Simulation summary

1. m-hafnium(IV) oxide, Mg(Hf)-V(O): HSE06 binding energy (Fermi energy at mid-gap, positive means attraction) 1.78 eV, binding energy (Fermi energy at the conduction band edge, positive means attraction) -0.41 eV, binding energy (neutral pair from neutral constituents, positive means attraction) 6.79 eV